MoSSe/MoSSe bilayer whose lower layer has its S side up and upper layer its S side down (Se-Mo-S then S-Mo-Se from the bottom), sliding from AbA BcB to AbA CaC, compressive normal stress of 2 GPa across the layers, letters run bottom to top, capital letters denote anions
functional: rev-vdW-DF2
remark: not checked against measurements; sensitive to the choice of valence shells
Frenkel-Kontorova shear soliton energy: 1.253 eV/nm
tensile domain-wall energy per unit length in the FK model: 2.011 eV/nm
tensile domain wall width (Frenkel-Kontorova model): 4.53 nm

parallel-stacked AlTe bilayer (GaSe structure) along the AbbA BccB → AbbA CaaC sliding path, atomic planes listed from the bottom, A/B/C for anions and a/b/c for cations
functional: r²SCAN+rVV10
remark: not checked against measurements
Frenkel-Kontorova shear soliton energy: 0.658 eV/nm
tensile domain-wall energy per unit length in the FK model: 1.065 eV/nm
tensile domain wall width (Frenkel-Kontorova model): 7.20 nm